First-principles data

When rhombohedral Ca2Th4P5 (calcium thorium phosphide) (R-3m, rhombohedral) is calculated with r2SCAN, for the best-conducting or the mean polarisation, the energy of the lowest plasmon for the best-conducting or the mean polarisation is 1.64 eV. When orthorhombic indium mononitride (Pbam, orthorhombic) is calculated with r2SCAN, the magnetic moment is 0.00 μB per atom.